Relaxed structures from a DFT study of Si on Hf's site near the interface of amorphous HfO2 on amorphous In3GaZn2O8

They can include metastable forms and reference structures, such as a clean host or a free molecule. Learned potentials proposed many of the starting structures, and made any amorphous part.

A periodic cell (Ga10Hf39In30O160SiZn20), relaxed in r2SCAN:
260
Lattice="11 0 0 0 11 0 0 0 26.6804" pbc="T T T"
O 4.371 5.701 0.319
In 1.74 9.217 0.269
O 5.062 10.993 0.522
Ga 0.85 4.056 0.75
O 3.496 8.231 0.719
O 10.513 5.362 0.906
In 9.629 1.813 0.954
Zn 5.046 1.859 1.092
O 0.424 7.747 1.118
O 7.012 5.281 1.418
Zn 6.909 7.367 1.421
O 8.861 7.315 1.546
O 7.423 9.629 1.466
In 9.611 9.37 1.785
O 0.583 2.591 1.92
O 0.699 10.183 1.9
In 1.872 0.931 2.002
O 1.946 5.033 1.984
In 4.86 9.491 1.962
In 3.661 6.482 2.091
Zn 7.212 0.404 2.246
In 8.886 5.253 2.339
O 3.56 2.142 2.432
Ga 0.74 6.434 2.415
O 9.226 0.388 2.477
O 6.429 2.269 2.488
Zn 5.921 4.114 2.456
O 5.388 7.592 2.748
O 9.14 3.188 2.764
O 3.123 10.388 2.939
Zn 3.025 3.782 3.318
O 2.123 7.323 3.296
O 4.593 5.013 3.469
O 5.782 10.704 3.533
O 10.499 5.923 3.666
In 1.524 9.228 3.708
Zn 4.232 0.834 3.844
O 10.248 9.078 3.88
Zn 7.731 2.433 3.959
In 10.98 3.378 3.988
O 7.874 5.644 4.225
O 0.675 1.274 4.258
In 9.928 0.119 4.514
In 5.745 6.603 4.66
In 9.223 7.378 4.68
O 1.836 3.957 4.798
O 7.993 0.706 4.946
O 7.265 8.113 4.888
In 6.625 9.964 5.334
O 3.474 1.357 5.483
O 9.767 3.686 5.635
O 7.019 3.124 5.658
O 3.816 6.957 5.681
Ga 8.054 4.677 5.845
O 1.821 9.338 5.759
In 1.515 1.188 6.231
In 2.569 5.317 6.207
O 4.724 9.748 6.343
O 6.282 5.537 6.356
O 10.629 0.08 6.52
O 9.877 7.989 6.549
Ga 3.329 8.513 6.534
Ga 4.232 0.45 6.917
Zn 5.455 3.631 6.86
In 7.599 1.472 6.951
Zn 0.298 9.217 6.994
O 7.436 10.402 7.216
O 5.536 1.622 7.411
O 8.787 5.376 7.422
O 3.775 4.278 7.489
O 0.978 5.604 7.464
In 10.555 4.035 7.643
O 2.701 0.352 7.911
O 0.821 2.303 7.915
Ga 9.103 7.115 7.93
O 9.043 2.378 8.077
Zn 6.336 6.116 8.162
O 2.781 8.164 8.261
In 10.284 0.643 8.564
O 7.491 7.631 8.731
O 6.279 4.136 8.769
O 0.45 9.835 8.866
Zn 1.423 6.804 8.976
In 6.982 9.755 9.111
O 10.355 7.095 9.287
Zn 5.38 1.393 9.427
Zn 2.109 1.992 9.352
In 4.267 4.537 9.538
In 2.582 9.849 9.543
O 4.941 10.459 9.594
O 7.249 1.263 9.698
In 7.971 3.437 9.72
O 10.016 4.309 9.747
O 5.245 6.498 9.821
O 9.011 10.091 9.759
O 3.952 2.518 9.89
O 2.629 5.759 10.217
Ga 10.466 8.873 10.28
O 10.403 1.257 10.531
O 1.237 8.114 10.722
O 2.282 0.521 10.771
Ga 9.75 5.97 10.761
O 7.949 5.32 11.041
In 6.986 7.142 10.965
O 1.631 3.051 11.156
In 3.794 7.235 11.176
O 6.597 9.174 11.204
In 8.483 0.643 11.25
O 9.119 7.721 11.363
In 10.574 3.133 11.501
O 3.505 9.208 11.558
Ga 5.088 10.221 11.566
O 8.453 2.794 11.748
Zn 0.727 0.487 11.889
In 3.514 2.025 11.946
O 4.047 4.175 12.078
In 2.017 4.902 12.071
O 10.864 5.301 12.114
O 5.391 0.985 12.232
O 10.762 9.799 12.162
O 5.475 6.772 12.586
In 1.319 8.421 12.804
Zn 7.926 4.29 12.868
O 2.659 6.742 13.127
O 8.123 10.825 13.093
O 10.707 1.701 13.162
In 9.121 8.79 13.156
Ga 4.977 5.117 13.332
O 2.456 1.164 13.588
O 5.07 9.972 13.664
O 6.327 4.009 13.887
O 1.266 4.076 13.878
O 10.737 7.561 13.907
Zn 5.785 8.178 13.939
O 8.874 5.462 14.004
Hf 6.288 0.513 14.245
Hf 10.824 5.59 14.326
Zn 9.578 0.695 14.37
O 7.626 8.195 14.354
Zn 3.265 10.507 14.359
Hf 1.053 2.243 14.668
O 2.109 8.905 14.754
O 4.211 5.339 15.007
O 5.025 1.886 15.097
Hf 3.104 7.047 15.342
O 0.277 0.315 15.415
O 8.023 0.784 15.392
O 10.22 3.473 15.449
Zn 8.041 6.599 15.365
O 4.873 8.023 15.664
O 1.443 6.015 15.829
Hf 5.729 3.867 15.878
O 5.869 10.739 16.169
O 2.228 2.397 16.258
O 10.014 5.951 16.321
O 2.993 10.777 16.32
O 6.736 5.523 16.387
Hf 1.121 9.976 16.609
O 7.045 2.751 16.775
Si 9.887 4.369 16.757
Hf 4.365 1.093 16.901
O 7.716 7.863 17.047
Hf 5.911 8.88 17.163
O 10.927 8.325 17.328
Hf 7.791 1.01 17.369
O 4.401 3.363 17.398
O 2.672 7.675 17.383
O 9.639 10.62 17.585
O 0.243 4.092 17.673
Hf 0.878 6.544 17.729
O 8.779 4.473 17.937
Hf 2.19 3.262 17.989
Hf 7.114 5.989 18.3
Hf 9.094 8.78 18.269
O 5.905 1.144 18.413
O 9.275 1.94 18.392
O 5.44 7.347 18.449
O 4.565 9.819 18.48
O 7.323 10.006 18.498
O 1.292 10.682 18.491
O 3.375 1.717 18.698
O 2.254 5.146 18.786
O 0.928 2.124 19.208
O 6.043 4.72 19.238
Hf 10.5 0.486 19.283
Hf 3.667 8.087 19.322
O 8.427 7.127 19.44
Hf 5.291 2.926 19.456
Hf 10.104 3.569 19.472
O 10.731 5.833 19.491
O 1.511 7.66 19.704
O 10.044 9.427 19.985
Hf 5.949 10.643 20.03
Hf 2.519 0.612 20.152
O 6.873 2.398 20.521
O 8.66 4.478 20.568
Hf 1.552 5.728 20.661
O 3.661 6.556 20.669
O 2.75 9.633 20.707
O 4.554 0.971 20.769
O 9.847 1.91 20.798
O 5.133 8.998 20.917
O 0.663 0.117 21.058
O 4.314 3.643 21.113
O 0.46 3.981 21.095
Hf 9.343 6.284 21.08
Hf 0.729 9.011 21.194
O 7.4 10.615 21.367
O 2.332 1.897 21.75
O 0.135 6.947 21.879
Hf 7.58 3.443 21.996
Hf 0.353 2.104 22.134
O 8.096 7.551 22.071
Hf 4.43 5.448 22.205
O 6.444 5.145 22.356
O 2.295 5.586 22.548
Hf 3.943 9.082 22.576
Hf 4.197 2.099 22.657
Hf 8.247 9.469 22.651
O 1.998 8.518 22.816
O 10.259 9.36 22.802
O 8.886 5.241 23.002
O 4.202 10.983 23.124
O 6.242 2.33 23.241
O 8.947 2.553 23.316
O 4.833 7.313 23.269
O 4.076 4.008 23.617
O 0.638 0.634 23.749
O 0.475 3.22 23.848
Hf 7.299 6.524 23.766
Hf 1.387 6.826 23.826
O 7.3 8.584 24.244
O 8.63 10.862 24.255
O 3.25 1.804 24.574
Hf 9.744 4.178 24.561
Hf 7.552 1.663 24.682
Hf 10.53 10.21 24.696
O 6.149 0.146 24.921
O 10.973 5.867 24.901
O 3.773 9.147 24.854
O 5.805 5.753 24.989
O 2.835 6.255 25.053
O 0.608 8.464 25.241
Hf 4.141 0.072 25.265
Hf 1.198 1.854 25.295
O 8.474 6.183 25.423
O 8.066 3.465 25.508
Hf 3.874 4.268 25.587
Hf 4.525 7.335 25.576
Hf 7.307 9.846 26.058
O 10.849 0.532 26.211
O 10.62 3.089 26.209
O 9.309 9.106 26.209
O 2.193 3.469 26.304
Zn 6.766 4.632 26.307
Hf 10.06 7.078 26.346
O 5.31 3.111 26.35
O 2.393 0.271 26.511
O 6.068 8.255 26.543
O 7.945 0.918 26.642

A periodic cell (Ga10Hf39In30O160SiZn20, charge +1, net moment 1 μB), relaxed in r2SCAN:
260
Lattice="11 0 0 0 11 0 0 0 26.6804" pbc="T T T"
O 4.36 5.705 0.321
In 1.735 9.22 0.276
O 5.062 10.987 0.519
O 3.493 8.233 0.717
Ga 0.844 4.056 0.751
O 10.505 5.358 0.9
In 9.625 1.812 0.958
Zn 5.045 1.853 1.092
O 0.421 7.745 1.117
O 7.004 5.28 1.419
Zn 6.904 7.366 1.426
O 8.857 7.314 1.543
O 7.42 9.63 1.47
In 9.61 9.366 1.788
O 0.575 2.59 1.918
O 0.696 10.181 1.905
In 1.864 0.932 2.016
O 1.941 5.032 1.986
In 4.855 9.492 1.969
In 3.657 6.481 2.097
Zn 7.21 0.396 2.27
In 8.88 5.253 2.337
O 3.557 2.141 2.432
Ga 0.737 6.434 2.417
O 9.225 0.385 2.477
O 6.425 2.263 2.487
Zn 5.915 4.109 2.458
O 9.137 3.188 2.763
O 5.384 7.593 2.751
O 3.119 10.388 2.943
Zn 3.02 3.78 3.318
O 2.12 7.321 3.3
O 4.589 5.011 3.472
O 5.777 10.698 3.543
O 10.495 5.915 3.665
In 1.524 9.226 3.716
Zn 4.231 0.838 3.844
O 10.247 9.074 3.884
Zn 7.729 2.437 3.954
In 10.972 3.383 3.989
O 7.872 5.643 4.226
O 0.673 1.275 4.254
In 9.929 0.117 4.512
In 5.742 6.599 4.662
In 9.221 7.375 4.682
O 1.831 3.947 4.801
O 7.99 0.702 4.936
O 7.262 8.107 4.899
In 6.623 9.958 5.343
O 3.47 1.359 5.483
O 9.758 3.676 5.642
O 7.013 3.124 5.65
O 3.814 6.951 5.689
Ga 8.05 4.676 5.845
O 1.825 9.333 5.768
In 1.51 1.199 6.228
In 2.566 5.309 6.205
O 6.279 5.53 6.358
O 4.726 9.746 6.359
O 10.628 0.082 6.52
Ga 3.332 8.507 6.541
O 9.877 7.987 6.553
Ga 4.229 0.451 6.912
In 7.605 1.476 6.929
Zn 5.452 3.628 6.856
Zn 0.294 9.22 6.989
O 7.45 10.407 7.219
O 5.543 1.614 7.409
O 8.78 5.374 7.427
O 3.769 4.265 7.488
O 0.971 5.597 7.46
In 10.545 4.031 7.646
O 2.701 0.363 7.915
O 0.808 2.3 7.919
Ga 9.103 7.113 7.932
O 9.028 2.369 8.092
Zn 6.345 6.109 8.161
O 2.79 8.162 8.275
In 10.277 0.638 8.564
O 7.493 7.635 8.739
O 6.278 4.126 8.777
O 0.447 9.83 8.869
Zn 1.417 6.801 8.958
In 6.987 9.768 9.112
Zn 2.112 1.992 9.338
O 10.353 7.088 9.294
Zn 5.383 1.392 9.411
In 4.267 4.534 9.531
In 2.579 9.859 9.534
O 4.937 10.456 9.604
O 7.242 1.24 9.74
In 7.962 3.418 9.737
O 10.009 4.298 9.757
O 5.247 6.499 9.814
O 9.014 10.082 9.779
O 3.953 2.51 9.883
O 2.624 5.76 10.206
Ga 10.464 8.862 10.278
O 10.396 1.244 10.539
O 1.242 8.11 10.724
O 2.28 0.52 10.778
Ga 9.746 5.956 10.764
In 6.991 7.152 10.949
O 1.63 3.051 11.147
O 7.942 5.316 11.051
In 3.781 7.255 11.131
O 6.617 9.193 11.22
In 8.489 0.619 11.277
O 9.122 7.707 11.375
In 10.576 3.119 11.501
O 3.503 9.216 11.576
Ga 5.09 10.222 11.559
O 8.461 2.779 11.771
Zn 0.717 0.467 11.873
In 3.508 2.029 11.927
O 4.04 4.181 12.046
In 2.008 4.906 12.054
O 10.856 5.287 12.131
O 10.755 9.785 12.177
O 5.391 0.987 12.259
O 5.469 6.8 12.563
In 1.322 8.408 12.796
Zn 7.943 4.298 12.866
O 2.668 6.731 13.133
O 10.744 1.687 13.17
In 9.14 8.752 13.178
O 8.146 10.832 13.161
Ga 4.971 5.147 13.268
O 2.508 1.182 13.607
O 5.089 9.971 13.673
O 6.311 4.033 13.839
O 1.293 4.066 13.876
O 10.76 7.538 13.927
Zn 5.801 8.178 13.93
O 8.874 5.457 14.034
Hf 6.301 0.519 14.21
Hf 10.833 5.559 14.34
Zn 3.285 10.504 14.332
Zn 9.609 0.705 14.391
O 7.636 8.193 14.379
Hf 1.092 2.236 14.667
O 2.13 8.903 14.734
O 4.225 5.318 14.983
O 5.106 1.913 15.145
Hf 3.091 7.053 15.32
O 0.296 0.295 15.44
O 8.022 0.969 15.385
O 10.253 3.484 15.436
Zn 8.045 6.587 15.388
O 4.872 7.995 15.653
Hf 5.658 3.925 15.795
O 1.462 5.995 15.842
O 5.938 10.735 16.159
O 2.277 2.418 16.259
O 3.035 10.779 16.295
O 6.723 5.485 16.407
O 10.028 5.934 16.356
O 7.295 2.8 16.56
Hf 1.19 9.932 16.596
Si 9.878 4.342 16.761
Hf 4.393 1.092 16.915
O 7.694 7.842 17.052
Hf 5.893 8.877 17.149
O 2.624 7.761 17.346
O 10.9 8.335 17.32
Hf 7.845 0.912 17.388
O 4.495 3.348 17.389
O 9.564 10.617 17.58
O 0.214 4.032 17.692
Hf 0.864 6.559 17.726
O 8.739 4.427 17.921
Hf 2.169 3.255 17.999
Hf 7.077 5.998 18.32
Hf 9.083 8.749 18.276
O 5.982 1.206 18.372
O 9.245 1.915 18.42
O 5.413 7.351 18.443
O 4.568 9.858 18.457
O 7.307 9.986 18.5
O 1.288 10.666 18.468
O 3.394 1.727 18.69
O 2.248 5.151 18.755
O 0.939 2.093 19.203
Hf 10.503 0.468 19.287
O 6.037 4.716 19.267
Hf 3.651 8.111 19.332
O 8.409 7.114 19.444
Hf 5.278 2.925 19.49
Hf 10.089 3.554 19.49
O 10.72 5.83 19.475
O 1.507 7.659 19.689
O 10.043 9.423 19.968
Hf 5.951 10.648 20.034
Hf 2.518 0.614 20.143
O 6.86 2.401 20.544
O 8.651 4.47 20.567
Hf 1.547 5.726 20.652
O 3.652 6.564 20.656
O 2.745 9.634 20.696
O 4.558 0.979 20.751
O 9.861 1.891 20.797
O 5.12 9.007 20.895
O 0.663 0.104 21.048
O 4.285 3.651 21.121
O 0.464 3.972 21.076
Hf 9.337 6.275 21.092
Hf 0.725 9.005 21.198
O 7.399 10.605 21.36
O 2.329 1.884 21.744
O 0.133 6.943 21.864
Hf 7.567 3.455 22.018
Hf 0.356 2.094 22.146
O 8.097 7.55 22.07
Hf 4.417 5.46 22.214
O 6.431 5.152 22.36
O 2.285 5.591 22.538
Hf 3.939 9.085 22.583
Hf 4.192 2.107 22.67
Hf 8.246 9.468 22.657
O 1.996 8.519 22.809
O 10.259 9.355 22.795
O 8.879 5.236 22.996
O 4.203 10.988 23.115
O 6.233 2.335 23.248
O 8.943 2.554 23.314
O 4.831 7.32 23.258
O 4.069 4.015 23.62
O 0.636 0.633 23.746
O 0.475 3.219 23.844
Hf 7.292 6.528 23.773
Hf 1.383 6.827 23.832
O 7.295 8.584 24.242
O 8.632 10.862 24.249
O 3.247 1.804 24.571
Hf 9.741 4.176 24.566
Hf 7.551 1.659 24.686
Hf 10.527 10.207 24.701
O 3.774 9.149 24.843
O 6.148 0.145 24.919
O 10.969 5.866 24.896
O 5.798 5.76 24.991
O 2.834 6.258 25.044
O 0.609 8.462 25.239
Hf 4.139 0.072 25.268
Hf 1.196 1.851 25.302
O 8.473 6.179 25.417
O 8.058 3.468 25.502
Hf 3.869 4.27 25.593
Hf 4.521 7.339 25.587
Hf 7.303 9.849 26.067
O 10.848 0.525 26.21
O 10.613 3.083 26.204
O 9.305 9.105 26.207
O 2.186 3.47 26.301
Zn 6.76 4.631 26.309
Hf 10.055 7.076 26.348
O 5.303 3.112 26.353
O 2.392 0.272 26.509
O 6.068 8.254 26.543
O 7.947 0.917 26.636

A periodic cell (Ga10Hf39In30O160SiZn20, charge +1, net moment 1 μB), relaxed in r2SCAN:
260
Lattice="11 0 0 0 11 0 0 0 26.6804" pbc="T T T"
O 4.387 5.737 0.325
In 1.75 9.227 0.273
O 5.113 10.984 0.492
Ga 0.844 4.064 0.739
O 3.512 8.251 0.713
In 9.644 1.809 0.942
O 10.513 5.37 0.898
Zn 5.097 1.841 1.091
O 0.428 7.756 1.114
O 7.04 5.262 1.393
Zn 6.911 7.343 1.407
O 8.86 7.326 1.536
O 7.435 9.676 1.475
In 9.622 9.373 1.79
O 0.595 2.584 1.899
O 0.709 10.193 1.898
In 1.9 0.935 1.957
O 1.954 5.042 1.967
In 4.89 9.495 1.955
In 3.671 6.497 2.1
In 8.901 5.255 2.345
Zn 7.24 0.395 2.36
O 3.586 2.137 2.421
Zn 5.934 4.104 2.427
Ga 0.75 6.441 2.411
O 9.252 0.395 2.476
O 6.457 2.258 2.496
O 5.409 7.591 2.748
O 9.165 3.189 2.764
O 3.135 10.389 2.916
Zn 3.037 3.787 3.285
O 2.132 7.335 3.289
O 4.614 5.008 3.448
O 5.771 10.689 3.562
O 10.508 5.932 3.663
In 1.541 9.241 3.712
Zn 4.22 0.833 3.848
O 10.26 9.07 3.888
Zn 7.762 2.455 3.968
In 10.995 3.354 3.995
O 7.889 5.618 4.238
O 0.675 1.262 4.285
In 9.937 0.104 4.524
In 5.76 6.572 4.662
In 9.237 7.367 4.694
O 1.852 3.956 4.766
O 7.995 0.684 4.926
O 7.277 8.087 4.894
In 6.623 9.93 5.346
O 3.465 1.303 5.504
O 9.777 3.652 5.646
O 7.032 3.099 5.67
O 3.82 6.912 5.683
O 1.834 9.309 5.773
Ga 8.069 4.652 5.862
In 2.57 5.273 6.211
In 1.513 1.115 6.254
O 6.296 5.505 6.364
O 4.737 9.691 6.377
O 10.631 0.012 6.538
Ga 3.333 8.46 6.547
O 9.893 7.913 6.584
Ga 4.238 0.398 6.926
In 7.616 1.442 6.935
Zn 5.466 3.593 6.873
Zn 0.31 9.153 7.011
O 7.47 10.369 7.211
O 5.551 1.573 7.4
O 3.782 4.238 7.494
O 8.786 5.294 7.472
O 0.98 5.524 7.482
In 10.555 3.962 7.676
O 2.714 0.29 7.935
O 0.818 2.228 7.944
Ga 9.121 7.031 7.964
O 9.052 2.315 8.098
Zn 6.321 6.048 8.178
O 2.775 8.09 8.276
In 10.274 0.564 8.58
O 7.496 7.559 8.742
O 6.271 4.073 8.801
O 0.463 9.757 8.901
Zn 1.423 6.706 8.997
In 7 9.683 9.086
O 10.366 7.006 9.334
Zn 5.399 1.352 9.401
Zn 2.103 1.919 9.367
In 4.236 4.483 9.547
In 2.605 9.786 9.551
O 4.978 10.413 9.582
O 7.26 1.226 9.728
In 7.976 3.369 9.755
O 10.036 4.219 9.808
O 5.21 6.443 9.825
O 9.02 10.01 9.763
O 3.948 2.452 9.879
O 2.581 5.653 10.28
Ga 10.466 8.78 10.295
O 10.39 1.167 10.558
O 2.284 0.45 10.79
Ga 9.759 5.862 10.827
O 1.262 8.027 10.771
In 6.973 7.073 10.943
O 7.934 5.243 11.06
O 1.632 2.957 11.235
In 3.725 7.182 11.162
O 6.651 9.12 11.193
In 8.467 0.549 11.263
O 9.118 7.616 11.391
Ga 5.139 10.154 11.537
In 10.574 3.019 11.576
O 3.559 9.164 11.552
Zn 0.701 0.335 11.841
O 8.465 2.708 11.814
In 3.54 1.954 11.917
O 4.001 4.099 12.101
O 5.426 0.922 12.243
In 1.96 4.798 12.187
O 10.813 5.166 12.243
O 10.733 9.67 12.201
O 5.458 6.744 12.568
Zn 7.935 4.245 12.882
In 1.201 8.216 12.858
O 8.141 10.745 13.114
O 10.807 1.536 13.209
O 2.669 6.638 13.153
In 9.105 8.636 13.201
Ga 4.957 5.094 13.273
O 2.628 1.066 13.625
O 5.163 9.907 13.674
O 6.299 3.999 13.843
O 1.168 3.889 14.026
O 10.675 7.38 14.02
Zn 5.798 8.085 13.956
O 8.765 5.441 14.084
Hf 6.348 0.464 14.199
Zn 3.355 10.335 14.293
Zn 9.68 0.511 14.389
O 7.609 8.208 14.454
Hf 10.684 5.329 14.566
Hf 1.225 1.978 14.682
O 2.135 8.82 14.683
O 4.222 5.281 14.994
O 5.196 1.906 15.188
Hf 3.064 6.997 15.316
O 8.087 0.744 15.359
O 0.369 0.158 15.494
Zn 8.066 6.63 15.473
O 9.939 3.486 15.552
O 4.821 7.987 15.662
Hf 5.699 3.948 15.812
O 1.419 5.973 15.834
O 3.128 10.69 16.244
O 5.98 10.752 16.202
O 2.415 2.319 16.271
O 6.676 5.562 16.43
O 9.939 6.237 16.465
O 7.406 2.919 16.552
Hf 1.342 9.771 16.657
Si 8.944 3.447 16.819
Hf 4.309 1.15 16.891
O 7.623 7.923 17.115
Hf 5.813 8.896 17.164
Hf 7.703 0.812 17.281
O 2.511 7.875 17.286
O 4.505 3.453 17.386
O 10.858 8.39 17.375
O 0.408 4.239 17.667
Hf 0.782 6.479 17.716
O 9.433 10.747 17.708
O 8.807 4.72 17.845
O 9.349 2.236 17.939
Hf 2.211 3.398 17.931
O 5.934 1.273 18.309
Hf 7.06 6.085 18.337
Hf 9.065 8.793 18.325
O 5.342 7.383 18.469
O 4.514 9.91 18.489
O 7.23 10.018 18.526
O 1.331 10.697 18.459
O 3.409 1.829 18.704
O 2.365 5.296 18.789
O 0.963 2.184 19.096
Hf 10.563 0.575 19.206
O 6.081 4.755 19.291
Hf 10.278 3.76 19.352
Hf 3.63 8.177 19.382
Hf 5.269 2.978 19.465
O 10.753 5.894 19.513
O 8.418 7.174 19.473
O 1.522 7.737 19.734
O 10.063 9.498 19.969
Hf 5.938 10.706 20.047
Hf 2.533 0.697 20.139
O 6.885 2.397 20.461
O 8.727 4.507 20.511
O 9.861 1.99 20.554
Hf 1.61 5.814 20.673
O 3.673 6.669 20.747
O 2.737 9.726 20.737
O 4.555 1.051 20.754
O 5.111 9.06 20.897
O 0.637 0.205 20.997
O 0.525 4.016 21.034
O 4.312 3.706 21.128
Hf 9.352 6.309 21.117
Hf 0.725 9.077 21.202
O 7.374 10.642 21.385
O 2.306 1.942 21.747
Hf 7.6 3.481 21.913
O 0.152 6.981 21.881
Hf 0.29 2.144 22.077
O 8.093 7.58 22.073
Hf 4.455 5.492 22.247
O 6.469 5.177 22.338
O 2.309 5.614 22.562
Hf 3.947 9.115 22.597
Hf 4.192 2.151 22.661
Hf 8.25 9.493 22.654
O 2.005 8.556 22.82
O 10.269 9.384 22.785
O 8.909 5.28 22.973
O 4.209 0.023 23.107
O 6.263 2.355 23.172
O 9.012 2.567 23.174
O 4.883 7.359 23.279
O 4.1 4.04 23.639
O 0.611 0.674 23.703
O 0.492 3.253 23.796
Hf 7.3 6.559 23.773
Hf 1.396 6.861 23.838
O 8.661 10.891 24.219
O 7.317 8.62 24.251
Hf 9.774 4.205 24.516
Hf 7.584 1.669 24.596
O 3.252 1.828 24.561
Hf 10.544 10.232 24.691
O 3.799 9.178 24.841
O 6.168 0.188 24.888
O 10.981 5.887 24.896
O 5.811 5.774 24.989
O 2.854 6.297 25.052
Hf 1.204 1.885 25.25
O 0.617 8.485 25.237
Hf 4.16 0.103 25.254
O 8.056 3.494 25.368
O 8.482 6.204 25.408
Hf 3.881 4.305 25.61
Hf 4.546 7.368 25.589
Hf 7.311 9.902 26.078
O 10.888 0.55 26.19
O 10.61 3.105 26.172
O 9.313 9.138 26.207
O 2.184 3.498 26.278
Zn 6.793 4.621 26.278
Hf 10.057 7.096 26.347
O 5.305 3.144 26.383
O 2.42 0.284 26.498
O 7.982 0.965 26.572
O 6.09 8.28 26.554
